Calculated properties

Compound & Space group & Functional & Result \\
\hline
monoclinic K2Tl4(CO3)3 & Cm & HSE06 & calculated lowest direct bandgap 4.57 eV \\
rhombohedral LaLuN2 & R-3m & HSEsol & calculated lowest direct bandgap 0.98 eV; density 9.15 g cm⁻³; energy above the convex hull of competing phases 82 meV atom⁻¹ \\
LiCoN & Pnma & HSE06 & calculated lowest direct bandgap 1.25 eV \\
orthorhombic KFe2F6 & Cmmm & r2SCAN & calculated lowest direct bandgap 0.34 eV \\
tetragonal LiTaO2F2 & I-4m2 & HSE06 & calculated lowest direct bandgap 5.06 eV \\
tetragonal WReF8 & P4/mmm & HSE06 & calculated lowest direct bandgap 1.24 eV; density 6.49 g cm⁻³ \\
orthorhombic CeScPaO6 & Imm2 & r²SCAN+U & calculated lowest direct bandgap 2.47 eV \\
trigonal Rb2Mn3Cl8 & P-3m1 & r²SCAN+rVV10 & calculated lowest direct bandgap 3.69 eV \\
orthorhombic CsAuF4 (cesium tetrafluoroaurate(III)) & Immm & HSE06 & calculated lowest direct bandgap 4.76 eV \\
KOH·H2O & P21 & HSE06+D3 & calculated lowest direct bandgap 6.39 eV; energy above the convex hull of competing phases 16 meV atom⁻¹ \\
monoclinic AgScSe2 & C2 & HSE06 & calculated lowest direct bandgap 1.65 eV \\
orthorhombic RbKFe2O4 & C2221 & r2SCAN & calculated lowest direct bandgap 2.72 eV \\
hexagonal RbSr(CO3)F & P-6m2 & HSE06 & calculated lowest direct bandgap 5.88 eV; density 3.55 g cm⁻³; energy above the convex hull of competing phases -18 meV atom⁻¹ \\
orthorhombic Fe3Se4 (triiron tetraselenide) & Pmm2 & HSE06 & calculated lowest direct bandgap 1.23 eV \\
triclinic CuAuBr4 & P1 & HSE06 & calculated lowest direct bandgap 0.90 eV \\
TlAgS & P21/m & HSE06 & calculated lowest direct bandgap 1.64 eV \\